Computed values

Calculations on Au7CaSi2 (Cmmm, #65) with DFT (r2SCAN) yield an elastic shear modulus of 22 GPa and an E of 63 GPa.
With r2SCAN+U+rVV10, we obtain for MgTiSeCl3 (P3m1) a ΔH_f of -1.82 eV per atom.